DFT results

With B2GP-PLYP-D3(BJ)//ωB97X-D3(BJ), we obtain for gaseous Os(OH) (name: hydroxoosmium) (remark: not checked against measurements) an IE_ad of 8.37 eV, an EA (vertical) of 0.85 eV, an EA_adiab of 1.06 eV and an anion VDE of 1.45 eV.
With B2GP-PLYP-D3(BJ)//ωB97X-D3(BJ), we obtain for gaseous ReO3Cl (name: chlorotrioxorhenium) (remark: not checked against measurements) an IE_ad of 12.07 eV, an EA (vertical) of 1.12 eV, an EA_adiab of 1.68 eV and an anion VDE of 2.09 eV.
With CCSD(T)//ωB97X-D3(BJ), we obtain for gaseous S3 (name: trisulfur) (remark: not checked against measurements; spin-contaminated) an adiabatic ionisation energy to the rearranged cation of 9.15 eV and an EA (vertical) of 2.24 eV.
With ωB97M-V//ωB97X-D3(BJ), we obtain for gaseous GeF3(PMe3) (name: trifluoro(trimethylphosphine)germanium) (remark: not checked against measurements) an adiabatic ionization energy (AIE) with the cation as a loose complex of fragments of 5.09 eV.
Calculations on gaseous CrO(OH) (name: hydroxooxochromium) with PBE0-D3(BJ)//ωB97X-D3(BJ) (remark: not checked against measurements) yield an IE_ad of 8.77 eV, an EA (vertical) of 0.64 eV and an EA_adiab of 1.18 eV.
Calculations on gaseous Ge(SiH3)4 (name: tetrakis(silyl)germane) with B2GP-PLYP-D3(BJ)//ωB97X-D3(BJ) (remark: not checked against measurements) yield an IE_ad of 8.64 eV, an EA_adiab of 0.11 eV and an anion VDE of 1.47 eV.
With PBE0-D3(BJ)//ωB97X-D3(BJ), we obtain for gaseous GeF4(OH2) (name: aquatetrafluorogermanium) (remark: not checked against measurements; DFT may falsely share the charge between the ion's pieces) an adiabatic ionization energy (AIE) with the cation as a loose complex of fragments of 11.74 eV.
With PBE0-D3(BJ)//ωB97X-D3(BJ), we obtain for gaseous Ni(NH2) (name: amidonickel) (remark: not checked against measurements; the double hybrid and the other functionals disagree) an IE_ad of 7.50 eV.
With ωB97M-V//ωB97X-D3(BJ), we obtain for gaseous CuI (name: copper monoiodide) (remark: not checked against measurements; includes a large, rough spin-orbit shift) an IE_ad of 8.75 eV.
Calculations on gaseous NiCpH (name: (cyclopentadienyl)hydridonickel) with ωB97M-V//ωB97X-D3(BJ) (remark: not checked against measurements) yield an adiabatic ionisation energy to the rearranged cation of 6.96 eV and an anion VDE of 1.56 eV.
Calculations on gaseous Te(OiPr) (name: isopropoxotellurium) with ωB97M-V//ωB97X-D3(BJ) (remark: not checked against measurements) yield an IE_ad of 8.07 eV.
Calculations on gaseous GaMe2Et (name: ethyldimethylgallium) with CCSD(T)//ωB97X-D3(BJ) (remark: not checked against measurements) yield an IE_ad of 8.22 eV.